1. gas-phase reaction TiCl4(C2H4) → TiCl4 + C2H4: PBE0-D3(BJ) (remark: not checked against measurements; a ligand is only loosely held) BDE_298 7.2 kJ mol⁻¹, reaction entropy at a temperature of 298 K and a pressure of 1 bar 101 J/(mol K)
2. gas-phase reaction Ti(NMe2)3(OEt) → Ti(NMe2)2(OEt) + NMe2: PBE0-D3(BJ) (remark: not checked against measurements) BDE_298 308.0 kJ mol⁻¹, reaction entropy at a temperature of 298 K and a pressure of 1 bar 200 J/(mol K)
3. gas-phase reaction BBr3(SMe2) → BBr3 + Me2S: r2SCAN-D4//PBE0-D3(BJ) (remark: this method missed its lab check) BDE_298 80.5 kJ mol⁻¹
4. gas-phase reaction Si(CH2Ph)(NMe2)3 → Si(NMe2)3 + CH2Ph: ωB97M(2)//PBE0-D3(BJ) BDE_298 345.5 kJ mol⁻¹
5. gas-phase reaction AsH2 → AsH + H: ωB97M-V//PBE0-D3(BJ) BDE_298 289.8 kJ mol⁻¹, free energy change ΔG for the reaction at 298 K, 1 bar 261 kJ mol⁻¹, free energy change ΔG for the reaction at 500 K, 1 bar 240 kJ mol⁻¹, free energy change ΔG for the reaction at 700 K, 1 bar 219 kJ mol⁻¹
6. gas-phase reaction Bi(NHMe)3 → Bi(NHMe)2 + NHMe: r2SCAN-D4//PBE0-D3(BJ) (remark: not checked against measurements) BDE_298 197.5 kJ mol⁻¹
7. gas-phase reaction BiMe2(OEt) → BiMe2 + OEt: ωB97M(2)//PBE0-D3(BJ) (remark: not checked against measurements) BDE_298 257.0 kJ mol⁻¹
8. the gas-phase reaction TaF4(NMe2) → TaF3(NMe2) + F: ωB97M(2)//PBE0-D3(BJ) BDE_298 589.0 kJ mol⁻¹
9. gas-phase reaction HfCl3(NEtMe) → HfCl3 + NEtMe: r2SCAN-D4//PBE0-D3(BJ) (remark: not checked against measurements) BDE_298 381.6 kJ mol⁻¹
10. gas-phase reaction BH2(OMe) → BH(OMe) + H: CCSD(T)//PBE0-D3(BJ) (remark: not checked against measurements) BDE_298 435.6 kJ mol⁻¹
11. gas-phase reaction Si(CF3)(OMe)3 → Si(OMe)3 + CF3: ωB97M(2)//PBE0-D3(BJ) BDE_298 397.0 kJ mol⁻¹
12. gas-phase reaction Ti(NiPr2)4 → Ti(NiPr2)3 + NiPr2: PBE0-D3(BJ) (remark: not checked against measurements) BDE_298 224.0 kJ mol⁻¹, reaction entropy at a temperature of 298 K and a pressure of 1 bar 271 J/(mol K)